monoclinic HfS3 (space group P2_1/m), uniaxial strain ∥ [100]: +3%, transverse dimensions constant
functional: PET-OMat-S+D3(BJ) (machine-learned potential)
total energy per atom referenced to zero strain: 6.104 meV per atom
uniaxial stress (tension positive): 3.116 GPa

trigonal OZn (space group P3m1), +2.4% equibiaxial strain in (0001)
functional: PET-OMat-S (machine-learned potential)
total energy per atom referenced to zero strain: 9.753 meV per atom
mean in-plane stress σ_∥ (positive = tensile): 5.200 GPa

InGaSSe (space group Cm), -1.5% biaxial strain in the (001) plane
functional: MACE-MPA-0+D3(BJ) (machine-learned potential)
total energy per atom referenced to zero strain: 1.225 meV per atom
mean in-plane stress σ_∥ (positive = tensile): -0.538 GPa

monoclinic Cu2GaInSe2Te2 (space group C2), +3% equibiaxial strain in (001)
functional: DFT-PBEsol
total energy per atom referenced to zero strain: 14.33 meV per atom
mean in-plane stress σ_∥ (positive = tensile): 2.966 GPa

tetragonal GaIn5S8 (space group I-4), uniaxial strain ε = +2% along [110]
functional: PET-OMAD-S (machine-learned potential)
total energy per atom referenced to zero strain: 1.725 meV per atom
uniaxial stress (tension positive): 1.204 GPa

orthorhombic Al2In2NP3 (space group Pmm2), uniaxial strain ε = +3% along [010]
functional: r²SCAN+SOC
total energy per atom referenced to zero strain: 7.269 meV per atom
uniaxial stress (tension positive): 3.825 GPa

B3 AlP, -0.5% equibiaxial strain in (110)
functional: DFT-PBEsol
total energy per atom referenced to zero strain: 0.567 meV per atom
mean in-plane stress σ_∥ (positive = tensile): -0.877 GPa

monoclinic AuPdZn (space group Cm), -2.25% equibiaxial strain in (001)
functional: PET-OMat-S (machine-learned potential)
total energy per atom referenced to zero strain: 8.806 meV per atom
mean in-plane stress σ_∥ (positive = tensile): -3.936 GPa

monoclinic HfS4Zr (space group P2/m), uniaxial strain ∥ [010]: -3%, transverse dimensions constant
functional: r²SCAN+D3(BJ)
total energy per atom referenced to zero strain: 9.922 meV per atom
uniaxial stress (tension positive): -4.794 GPa

Ca2SnF8 (space group C2/m), +0.75% shear strain between [010] and [001]
functional: MACE-MPA-0 (machine-learned potential)
total energy per atom referenced to zero strain: 0.040 meV per atom
τ_shear: 0.116 GPa

monoclinic SSeTeZn3 (space group Cm), +3.38% [001]/[010] shear strain
functional: DFT (LDA)
total energy per atom referenced to zero strain: 3.360 meV per atom
τ_shear: 1.424 GPa

triclinic Cl4I2InNa3 (space group P-1), +3% (001) biaxial strain, out-of-plane dimension fixed
functional: DFT-PBEsol
total energy per atom referenced to zero strain: 5.916 meV per atom
mean in-plane stress σ_∥ (positive = tensile): 0.991 GPa

Ga2AlNP2 (space group P3m1), +3% biaxial strain in the (0001) plane, other dimensions held
functional: PBEsol+D3
total energy per atom referenced to zero strain: 20.44 meV per atom
mean in-plane stress σ_∥ (positive = tensile): 5.971 GPa

orthorhombic MoO8V2 (space group Cmm2), +2% equibiaxial strain in (001)
functional: DFT-PBEsol
total energy per atom referenced to zero strain: 11.00 meV per atom
mean in-plane stress σ_∥ (positive = tensile): 6.943 GPa

rhombohedral C3Si5 (space group R3m), uniaxial strain ε = +2% along [0001]
functional: Tersoff (force field)
total energy per atom referenced to zero strain: 5.474 meV per atom
uniaxial stress (tension positive): 7.199 GPa

stishovite (SiO2) (space group P42/mnm), -3% uniaxial strain along [100], other dimensions held
functional: mBEEF
total energy per atom referenced to zero strain: 10.89 meV per atom
uniaxial stress (tension positive): -14.38 GPa

rhombohedral CaFHO (space group R3m), +1.6% (0001) biaxial strain, out-of-plane dimension fixed
functional: DFT-PBEsol
total energy per atom referenced to zero strain: 2.973 meV per atom
mean in-plane stress σ_∥ (positive = tensile): 2.163 GPa

tetragonal GeO4Ti (space group I-4m2), +1% equibiaxial strain in (001)
functional: PET-OMAD-S (machine-learned potential)
total energy per atom referenced to zero strain: 1.904 meV per atom
mean in-plane stress σ_∥ (positive = tensile): 2.731 GPa

scheelite-type O4ScV, -0.75% equibiaxial strain in (001)
functional: vdW-DF2
total energy per atom referenced to zero strain: 1.123 meV per atom
mean in-plane stress σ_∥ (positive = tensile): -2.158 GPa

orthorhombic Al3GaInP5 (space group Imm2), +1% equibiaxial strain in (001)
functional: GFN1-xTB (tight binding)
total energy per atom referenced to zero strain: 1.316 meV per atom
mean in-plane stress σ_∥ (positive = tensile): 0.921 GPa

orthorhombic Pd2Ta (space group Cmcm), -0.8% equibiaxial strain in (001)
functional: DFT (r2SCAN)
remark: doubtful
total energy per atom referenced to zero strain: 2.982 meV per atom
mean in-plane stress σ_∥ (positive = tensile): -3.882 GPa

tetragonal HgS5Zn4 (space group I-4), +1.6% (001) biaxial strain, out-of-plane dimension fixed
functional: SevenNet-0 (machine-learned potential)
total energy per atom referenced to zero strain: 4.615 meV per atom
mean in-plane stress σ_∥ (positive = tensile): 2.074 GPa

Al2TeSe4 (space group I4/m), -3% uniaxial strain along [110]
functional: SOGGA
total energy per atom referenced to zero strain: 3.470 meV per atom
uniaxial stress (tension positive): -1.525 GPa

Ca3CdO4 (space group Pmmm), -1.5% biaxial strain in the (001) plane
functional: DFT (r2SCAN)
total energy per atom referenced to zero strain: 4.844 meV per atom
mean in-plane stress σ_∥ (positive = tensile): -3.883 GPa

SnGeSiO6 (space group P312), -4.5% biaxial strain in the (0001) plane, other dimensions held
functional: DFT-PBEsol
total energy per atom referenced to zero strain: 82.09 meV per atom
mean in-plane stress σ_∥ (positive = tensile): -33.52 GPa

tetragonal Ag2GeHgTe4 (space group I-42m), +0.5% equibiaxial strain in (100)
functional: DFT (r2SCAN)
total energy per atom referenced to zero strain: 0.191 meV per atom
mean in-plane stress σ_∥ (positive = tensile): 0.191 GPa

CdSe (space group P42/mnm), +1.2% shear strain between [110] and [001]
functional: DFT-PBEsol
total energy per atom referenced to zero strain: 0.149 meV per atom
τ_shear: 0.135 GPa

RuCoNiAl3 (space group P4mm), -1% biaxial strain in the (001) plane
functional: PET-OMat-S (machine-learned potential)
total energy per atom referenced to zero strain: 2.202 meV per atom
mean in-plane stress σ_∥ (positive = tensile): -2.834 GPa

monoclinic LiNa3O4Sr2 (space group Cm), +1% equibiaxial strain in (100)
functional: DFT (r2SCAN)
total energy per atom referenced to zero strain: 1.158 meV per atom
mean in-plane stress σ_∥ (positive = tensile): 1.257 GPa

trigonal CSi (space group P3m1), uniaxial strain ε = -3% along [11-20]
functional: DFT (r2SCAN)
total energy per atom referenced to zero strain: 15.32 meV per atom
uniaxial stress (tension positive): -16.17 GPa

rhombohedral BaI6K2Sn (space group R3), uniaxial strain ε = +0.8% along [11-20]
functional: MACE-MPA-0 (machine-learned potential)
total energy per atom referenced to zero strain: 0.103 meV per atom
uniaxial stress (tension positive): 0.081 GPa

rhombohedral SeTeZn2 (space group R3m), +1% equibiaxial strain in (0001)
functional: DFT-PBEsol
total energy per atom referenced to zero strain: 1.208 meV per atom
mean in-plane stress σ_∥ (positive = tensile): 1.101 GPa